Compound	Symmetry	Case	Theory	Remark	Change in relaxed cleavage energy per antimony atom (energy of segregation from the crystal to the cleaved surface, negative means embrittlement) [eV]	Relative change in relaxed cleavage energy compared with the pristine crystal [%]	Griffith work of fracture after relaxation (both fracture surfaces together) [J m-2]
CoSi2	No. 225	cleavage fracture on a (111) plane decorated with Sb_Si substitutional defects, fluorite-type structure, 2.05 Sb per nm² or 1 per 4 primitive cells of the plane, neutral cell, cut between atomic planes 1.53 Å apart, with Si outermost on both sides	r2SCAN	not checked against measurements	-2.34	-22.8	2.59